First-principles data

| formula | space group | method | minimum optical phonon frequency ω<sub>min</sub> at the Γ point (imaginary modes negative) [cm^-1] |
|---|---|---|---|
| CoZrO<sub>3</sub> | R-3, #148 | rigid-ion Morse (force field) | 136.3 |
| Fe5Zn | P4/mmm | PET-OMat-S (machine-learned potential) | 122.3 |
| InGa<sub>2</sub>BSb<sub>4</sub> | R3m, #160 | PET-OMat-S (machine-learned potential) | 31.81 |
| YbPd<sub>2</sub>Pt | P4/mmm, #123 | GGA-PBEsol | 104.4 |
| Hf<sub>3</sub>P<sub>4</sub> | C2/m, #12 | PET-MAD-S 1.6 (machine-learned potential) | 93.61 |
| SrTaO<sub>3</sub> | I4/mcm, #140 | SevenNet-l3i5 (machine-learned potential) | -38.44 |
| Cr<sub>3</sub>As | Pm-3n, #223 | SOGGA | 168.0 |
| C<sub>5</sub>H<sub>10</sub>N<sub>2</sub>NiO<sub>8</sub> | P-1, #2 | BEEF-vdW | 45.72 |
| Mn3CdGe2 | P6/mmm | DFT-LDA | 52.76 |
| K<sub>5</sub>AuCl<sub>4</sub> | C2/m, #12 | PET-OMAD-S+D3(BJ) (machine-learned potential) | 41.48 |
| CrCo<sub>2</sub>Ni<sub>9</sub> | P4/mmm, #123 | MACE-MPA-0 (machine-learned potential) | 112.5 |
| CeSi<sub>2</sub> | I4<sub>1</sub>/amd, #141 | r2SCAN meta-GGA | 109.4 |